Computed values

PBEsol gives PdNiSi2 (palladium nickel silicide) (space group P4/mmm, no. 123) (at the lattice parameters of PdNiGa2) an average DOS within approximately ±0.2 eV of the Fermi level of 0.400 states/eV per atom, an average Fermi velocity of 6.571 10⁵ m/s, a direction-averaged Drude plasma frequency of 6.572 eV, a ħω_p,ab of 6.704 eV, a Drude ħω_p (c-axis component) of 6.299 eV and a ⟨ρλ⟩ (orientational average) of 9.015 10⁻¹⁶ Ω m².
PET-OMat-S (machine-learned potential) gives Al5GaN3P3 (space group P3m1, no. 156) a lowest zone-center optical phonon frequency (negative if imaginary) of 59.99 1/cm.